Calculations on NiCo2Fe3 (space group Cmmm) (-1.5% uniaxial strain along [010], other dimensions held) with GGA-PBE yield a total magnetic moment per atom of 2.04 μB/atom.
With SevenNet-l3i5 (machine-learned potential), we obtain for YSi2TaO8 (space group I-4m2) a lowest optical-branch frequency at the BZ center (negative for an imaginary mode) of 118.8 1/cm.
With GFN1-xTB (tight binding), we obtain for W6LiSe8 (space group R-3) a GH of 23.75 GPa, a Young's modulus (Voigt–Reuss–Hill average) of 63.13 GPa, an elastic stiffness c11 of 83.58 GPa, an elastic stiffness c12 of 38.29 GPa, an elastic stiffness c13 of 45.17 GPa and an elastic stiffness c33 of 152.0 GPa.
Calculations on a two-dimensional (2D) nanosheet of MoSSe (+2% biaxial strain in its plane) with Stillinger-Weber (force field) yield a ΔE vs. the undeformed cell of 9.263 meV per atom and a mean in-plane 2D stress (positive = tensile) of 2.365 N/m.